{"formula": "trigonal HgZn₇S₈", "sg": "P3m1", "xc": "r2SCAN+D4", "remark": "doubtful: it includes the strain energy of another functional's geometry", "formation energy per atom [eV atom⁻¹]": -0.91}
{"formula": "hexagonal NaLiO₂", "sg": "P6₃/mmc", "xc": "RPA@r2SCAN", "formation energy per atom [eV atom⁻¹]": -1.48}